First-principles data

Formula, Space group, Case, Method, Remark, Average electron effective mass [m_e], experimental value
Pb2SnTiO6, Pmm2, -, r2SCAN, -, 0.65, -
Al5InGa2P2As6, Pm, -, PBEsol, doubtful, 0.34, -
tetragonal PbTiO3, -, +0.5% (001) biaxial strain, PBE, doubtful: it relaxed to a cell whose proportions differ from the given one's by over 8%, 1.03, -
CsKCdSe2, P-4m2, -, LDA, -, 0.27, -
ScSn2TaO6, Pmm2, -, LDA, -, 0.34, -
Ga3AlAs4, Pmm2, +1% biaxial strain in the (100) plane, PBE, -, 0.03, -
fluorite-type SrF2, -, -0.8% (110) biaxial strain, PBEsol, -, 0.51, -
CuSbF4, R-3m, -, PBE, -, 1.09, -
In4Ga3P6As, R3m, -, PBEsol, doubtful: the gap is so narrow that the bands may be inverted, 0.05, -
TeBr2, P4_2/mnm, -, LDA, -, 0.38, -
In3AlO6, Cm, -, PBE, -, 0.19, -
CaZn3O4, I-42m, -, TPSS, -, 0.26, -
AlB5N6, Amm2, -, GFN1-xTB (tight binding), doubtful: it relaxed to a cell whose proportions differ from the given one's by over 8%, 1.28, -
Mo3WS8, P-6m2, -, optB88-vdW, -, 0.69, -
Sr2ZrTiO6, Fm-3m, "(111) in-plane biaxial strain of +2%, no out-of-plane cell relaxation", r2SCAN, -, 0.66, -
HfSi5N8, I-4, -, LDA, -, 0.87, -
Mg3Cd2O5, I4/mmm, -, LAK, -, 0.28, -
Sn2ZrSiO6, Amm2, using the Ge2ZrSiO6 cell parameters, r²SCAN+rVV10, -, 0.39, -
Cs3HI2, P4/mmm, -, PBE+D3(BJ), doubtful, 0.78, -
LuNbO4, I41/amd, -, r²SCAN+rVV10, -, 1.03, -
K4HgAs2, R-3m, -, r2SCAN, -, 0.28, -
AlSb, F-43m, -, mBJ, doubtful, 0.20, electron mass 0.39 m_e (zincblende)
W4SSe7, P3m1, +0.8% biaxial strain in the (0001) plane, LDA, -, 0.48, -
InGa3Al2P6, Pm, "ε = +1.5% along [010], all other strain components zero", PBE, doubtful, 0.20, -
cubic BaTiO3, Pm-3m, -4.5% (001) biaxial strain, PBE, -, 0.57, BaTiO3 (P4mm): electron mass 6.5 m_e (n-type)
ilmenite-type ZnTiO3, R-3, -, PBEsol, doubtful, 3.09, -
YScN2, Cm, -, LAK, doubtful, 0.24, -
Na2GeO3, Cmc2_1, pressure: 5 GPa, PBEsol, -, 0.42, -
BaNb2P2O11, R-3m, -, PBE, -, 0.76, -
HfSiC2, P6_3mc, -0.8% (0001) biaxial strain, PBEsol, -, 0.29, -
GeSi6, R3m, -, LDA, -, 0.26, -
Ba2LaTaO6, C2/m, -, PBEsol, doubtful, 0.77, -